Calculated properties

- gas-phase reaction Ru(acac)2(CO) + C6H5OH → RuH(OC6H5)(acac)2(CO), second reactant: a molecular model of a phenolic hydroxyl; surface modeled: an oxidised carbon mask, or a resist; acac: acetylacetonate: PW6B95-D3(BJ)//ωB97X-D3(BJ) (remark: not checked against measurements; the saddle lies below the product) enthalpy of the singlet transition state relative to the separated reactants at 298 K 120.6 kJ mol⁻¹
- bare TiN(100), C atom (bonded to 3 H and N; one of 4 alike) of intact adsorbed Hf(NEtMe)4, coverage 0.56 per nm²: RPBE ΔSCF on r2SCAN+rVV10 geometries (remark: not checked against measurements; the hole is probably overscreened in this small cell) core-level C 1s binding-energy shift (relative to C bonded to 3 H and N in gaseous Hf(NEtMe)4, a mean over 4 such atoms, after adding the adsorbate-free surface's work function) -1.63 eV
- decomposition of surface-bound HCOOH to surface-bound CHOH and O on Mo(321) with 6.3 coadsorbed Br atoms per nm², simulation cell of 1.11 nm² in the surface plane: r2SCAN+rVV10//rev-vdW-DF2 (remark: the same calculation in rev-vdW-DF2 missed its lab check on clean surfaces' barriers; any barrier to entering the layer is left out) transition-state energy relative to the gas-phase reactant -0.80 eV
- aqueous-phase scission of the germanium–oxygen bond in Ge(OH)-OGeOH (a molecular model for GeO) by the HF2⁻ ion, 1 M etchant, 3 more waters treated explicitly, associative channel: ωB97M-V/SMD//B3LYP-D4 (remark: this method missed its lab check; no saddle was found, so a constrained structure stands in for it) electronic energy of TS1 (Ge–F bond formation and H transfer) relative to the separated reactants -31.0 kJ mol⁻¹
- TiTaN2 (I41/amd), V_N–H complex, H with 3 Ti and 3 Ta neighbors: r²SCAN (remark: the real crystal is probably full of vacancies, unlike this ideal one) closest H-Ti contact 2.02 Å, closest H-Ta contact 2.03 Å, H–vacancy distance (vacancy on the nearest ideal N site) 0.03 Å
- ordinary Si-O bond near the interface of HfO2 with Si(001), 0.1 Å into the Si from interface 2, the lower (001) face of Si against HfO2, total charge 0, reaction: Si-O + H2 → Si-H + H-O: RPBE (remark: one path at one site in one model; not checked against measurements) Ea,fwd 2.26 eV
- ZnInGaO4 (R3m), Rh on In's site, ordered model, neutral, 1e20 defects/cm³: HSE06 (partly with r2SCAN force constants) + T-matrix and Boltzmann transport (remark: the same calculation in r2SCAN missed its lab check; the real, disordered material conducts heat much less well) κL (⊥ c, 300 K) 26.5 W m⁻¹ K⁻¹, lattice thermal conductivity along the c axis at 300 K 17.3 W m⁻¹ K⁻¹
- reaction Co(tmeda)Cl2* → Co(tmeda)Cl* + Cl* on Si-terminated CoSi2(111) precovered with 5.4 CH3 per nm², 1.49 nm² cell, tmeda: tetramethylethylenediamine: r2SCAN+rVV10//rev-vdW-DF2 (remark: the same calculation in rev-vdW-DF2 missed its lab check on clean surfaces' barriers; the surface itself rearranges; the barrier may be too low, as DFT didn't follow the whole path) reaction barrier measured from the adsorbed reactant 0.05 eV
- Ru2Al3 (I4/mmm), vacancy-assisted tin migration, Al sublattice, paired with V_Al, rich limits at the elemental references or the onset of spontaneous vacancy formation, other compounds not considered: optB86b-vdW on r2SCAN geometries (remark: the same calculation in r2SCAN missed its lab check; an upper bound; diffusion in real samples may be far faster) activation energy for diffusion including vacancy formation in the ruthenium-rich limit 2.93 eV, activation energy for diffusion including vacancy formation in the aluminum-rich limit 4.05 eV
- Ni(CH2CHCH2)2/Al(CH3)3 thermal ALD of Ni2Al3 (Ni(CH2CHCH2)2 dosed first) on Al-terminated Ni2Al3(10-11), doses: 10 Pa for 2 s then 100 Pa for 10 s, with 5 s purges: a mean-field microkinetic model on optB88-vdW//rev-vdW-DF2 (worse than guessing on published processes) (remark: this model missed its lab check; growth from the precursor alone may be false; the precursor already loosens a ligand as it lands; the model has no sink for the precursor's carbon, so any that stays limits growth; saturation is unsure, as dense layers rebuild the surface; no growth of Ni2Al3, with solid C favoured; that may be false, as this functional puts deposition too far uphill; not yet steady) net areal density of Al atoms added per cycle at 200 °C 0.0057 atoms/nm², net areal density of Ni atoms added per cycle at 200 °C 0.00 atoms/nm²
- diamond cubic Si (Fd-3m), Ge on Si's site next to interstitial Si, net spin 1 μB at charge +1 and 0 μB at charge 0, in a metastable form at charge 0: r2SCAN + one-dimensional multiphonon theory with HSE06 coupling (remark: one charge is never the lowest (negative U); it has rearranged away from the named sites; the carrier changes its orbital on the way; one vibration describes it poorly; from an extrapolated curve; such values missed their lab check badly, and real capture can be far faster) direct NMP hole capture cross section, 300 K, charge state 0 9.5e-15 cm²
- O interstitial in amorphous In-Ga-Zn-O (In:Ga:Zn = 1:4:1), at a site where it rests at charge 0 as a peroxide ion, with O bonded to Ga at 2.06 Å, In at 2.26 Å, Zn at 2.29 Å, and O bonded to Ga at 1.97 Å, In at 2.17 Å: HSE (remark: a learned potential made the glass; not checked against measurements, and a related check on crystals missed; a single hole may be bound too weakly; one site in one model) (-/2-) charge transition level above the VBM 1.24 eV
- monoclinic ZrO2, complex of substitutional lanthanum on the zirconium site and substitutional titanium on the zirconium site, charge 0, spin 1/2, about C1 symmetry, nucleus: Zr with 7 O at 2.02 to 2.36 Å, 2.18 Å from the atom with the most spin: DD-PBE0 on HSE06 geometries (remark: a lower, rearranged state exists; the isotropic part is numerically unsure by about 3 MHz; the isotropic part lacks core polarization) a_iso(⁹¹Zr) 11.9 MHz
- BF3 on Pt(111): r2SCAN+rVV10//rev-vdW-DF2 (remark: the same calculation in rev-vdW-DF2 missed its lab check) adsorption energy E_ads (negative = bound) -0.32 eV, ΔE_form with HF, BH3 and H2 gases as the energy reference -4.62 eV
- diffusion of the pair of substitutional S and a vacancy on Ni sites along the Σ5 (310)[001] symmetric tilt grain boundary in fluorite NiSi2: RPBE (remark: not checked against measurements; a path might leave an antisite behind; the defect's lowest form includes an antisite, and might come apart; a lower path may exist) minimum migration barrier over directions, relative to the bulk value 0.34 eV, migration barrier in the easiest direction minus the bulk's, plus the segregation energy -2.09 eV
- nitrogen-vacancy–fluorine complex near the interface of Al2O3-capped GaN(0001), Al2O3/GaN interface 2, nitrogen-polar (000-1) orientation of the GaN, 0.9 Å into the GaN: HSE (remark: one site in one model; this method missed its lab check) isotropic HFCC (69Ga) of the atom with the largest spin population, charge state +1 995.2 MHz
- clean Ge(001)-(2×1) surface, band of the Ge-H stretch of GeH bonded to three Ge (one mode per cell) at the reacting site after the step GeH4(g) → GeH3* + H* (at the two atoms of one dimer (bare Ge and bare Ge)), lateral cell size 2.6 nm²: GGA-PBEsol (remark: not checked against measurements; the product may have lower forms; rough, from few k-points) infrared band strength per cell, summed over the two in-plane axes 15 km/mol
- dissociation of adsorbed SiH3CH3 into adsorbed SiH2CH3 and H on CH3-precovered Ni/Si-terminated NiSi(111) (5.2 CH3/nm²), simulation cell of 1.16 nm² in the surface plane: harmonic transition-state theory on optB88-vdW//rev-vdW-DF2 (remark: the same calculation in rev-vdW-DF2 missed its lab check on clean surfaces' barriers; DFT didn't follow the whole path) log10 of the rate constant of the forward reaction in s⁻¹ at 200 °C 2.9, log10 of the rate constant of the forward reaction in s⁻¹ at 300 °C 4.1, log10 of the rate constant of the forward reaction in s⁻¹ at 400 °C 5.0, log10 of the backward rate constant in site⁻¹ s⁻¹ at 300 °C and unit coverages 7.6
- freestanding (110)-oriented rutile SnO2 (P42/mnm) film 6 cation layers thick, 2×1 cell, bare, 1 Zn on Sn sites and 1 O vacancy per 43 Å² cell, dopants in the outermost cation layer: r2SCAN+rVV10 (remark: not checked against measurements) average bond-vector distortion on doping, cation layer 1 counted from the dopant side 0.38 Å, average bond-vector distortion on doping, cation layer 2 counted from the dopant side 0.08 Å, average bond-vector distortion on doping, cation layer 3 counted from the dopant side 0.03 Å, average bond-vector distortion on doping, cation layer 4 counted from the dopant side 0.02 Å, average bond-vector distortion on doping, cation layer 5 counted from the dopant side 0.01 Å, average bond-vector distortion on doping, cation layer 6 counted from the dopant side 0.01 Å
- GaN with dual cation substitution by Ca (16.7%) and Sn (16.7%) in the layered-hexagonal (h-BN-type) phase, layers held planar, stress-free, Ga32Ca8Sn8N48 SQS supercell, one configuration: LDA (remark: not checked against measurements) a-axis lattice constant 3.465 Å, cell length c 4.647 Å
- Re5 cluster on Rh(111), putative global minimum, unreacted with the surface: r2SCAN+rVV10 (remark: this method missed its lab check; the slab's magnetism may be an artefact) average adatom–adatom binding energy per atom of the cluster, isolated-adatom reference (positive = attractive) 1.18 eV, energy required to detach a single atom from the cluster onto the bare surface as an isolated adatom 1.71 eV, per-atom energy with the bulk metal as zero 1.58 eV, binding energy per atom relative to free atoms (positive = bound) 6.38 eV, E_3 + E_2 − EN (adsorbed clusters, N the total number of atoms) 2.31 eV
- NbSi2 (P6222), V_Si–H complex, H neighboring 1 Si and 1 Nb, vacancy creation included, reference states: H2(g) for added H, elemental silicon for removed Si: r2SCAN+rVV10 on rescaled r2SCAN geometries (remark: not checked against measurements) E_sol (no ZPE) 2.42 eV, solution energy with zero-point vibrational energy (ZPVE) evaluated at the r2SCAN level 2.47 eV
- the reaction Al(CH3)2ClI* → Al(CH3)2Cl* + I* on Al/Cu-terminated η2-CuAl(001) (axes b < c < a): r2SCAN+rVV10//rev-vdW-DF2 (remark: this method puts whole depositions too far uphill) ΔE_rxn (species adsorbed separately) -0.44 eV
- Ge3≡Ge• dangling bond near the GeO2/Ge(001) interface, model 2, 0.2 Å into the Ge from interface 2, total charge 0, reaction: Ge• + H2 → Ge-H + H: r²SCAN (remark: one path at one site in one model; not checked against measurements) energy of the separated products relative to the separated reactants 1.64 eV